DFT results

Cu3AsS4 [Pmn21], +0.5% (001) biaxial strain / GGA-PBE / distance from Cu to its farthest first-shell neighbor: 2.337 Å / strain along the (001) plane normal: -0.272 %
Na6ZnSb2 [C2/m] / GGA-PBE / average volume per atom: 28.6 Å^3/atom
ZnSc2SiO6 [I4/m], 2 GPa / LDA / average volume per atom: 9.3 Å^3/atom
Se [P3121] / B3LYP (remark: doubtful: it includes the strain energy of another functional's geometry) / relative total energy (P3221 phase taken as zero): 0.20 meV/atom